{"formula": "Ni2Fe2Tc2O9", "sg": "P-3c1", "xc": "r²SCAN+U fit to orders", "paramagnetic Curie temperature θ_p by total-energy mapping of magnetic orders [K]": -974}
{"formula": "ZrTeS", "sg": "P3m1", "xc": "hybrid DFT (HSE06)", "calculated lowest direct bandgap [eV]": 0.87}
{"formula": "Sr2RhH5 (strontium rhodium hydride)", "sg": "#129", "xc": "r²SCAN+rVV10", "magnetic moment [μB per atom]": 0.00}
{"formula": "CrNiSi2", "sg": "P21", "xc": "DFT (PBE)", "theoretical density [g/cc]": 5.88, "decomposition energy (negative if stable) [meV/atom]": 55, "cohesive energy per atom [eV per atom]": 4.88, "N(E_F) [per eV per atom]": 0.41}
{"formula": "CoNi7H (cobalt nickel hydride)", "sg": "#216", "xc": "DFT (r2SCAN)", "volume [Å3/atom]": 9.6}
{"formula": "Nb-Ru-Os compound Nb9Ru4Os3", "sg": "#221", "xc": "DFT (PBE)", "theoretical density [g/cc]": 11.56, "decomposition energy (negative if stable) [meV/atom]": 16, "cohesive energy per atom [eV per atom]": 7.41, "N(E_F) [per eV per atom]": 1.04}
{"formula": "K2NiPdF6", "sg": "Pmn21", "xc": "r²SCAN+U", "magnetic moment [μB per atom]": 0.00}
{"formula": "ordered Ba0.5Sr0.5MnO3", "sg": "#225", "xc": "r²SCAN+U", "calculated lowest direct bandgap [eV]": 0.75}
{"formula": "Hf-W-Re-Os compound Hf2W2Re2Os", "sg": "#139", "case": "no spin", "xc": "DFT (r2SCAN)", "formation energy from the elements [eV per atom]": -0.36}
{"formula": "Hf(SeO3)2", "sg": "#14", "xc": "hybrid DFT (HSE06)", "calculated lowest direct bandgap [eV]": 5.39}
{"formula": "Ti7F27 (titanium fluoride)", "sg": "#12", "xc": "r²SCAN+U", "volume [Å3/atom]": 14.6}
{"formula": "BaAuBO3", "sg": "#63", "xc": "DFT (r2SCAN)", "formation energy from the elements [eV per atom]": -2.20}
{"formula": "ThRu2B2", "sg": "Fddd", "xc": "DFT (PBE)", "formation energy from the elements [eV per atom]": -0.57}
{"formula": "Mg3Ni4O8 (magnesium nickel oxide)", "sg": "#166", "xc": "PBE+U", "maximum local magnetic moment [μB]": 1.71, "volume magnetization μ_0M [T]": 0.00, "FM stabilisation energy against the most favourable competing order [meV per magnetic atom]": -3}
{"formula": "La4PdO7 (lanthanum palladium oxide)", "sg": "#12", "xc": "DFT (PBE)", "magnetic moment [μB per atom]": 0.00}
{"formula": "Ag2RuNbO6", "sg": "R-3", "xc": "DFT (r2SCAN)", "magnetic moment [μB per atom]": 0.00}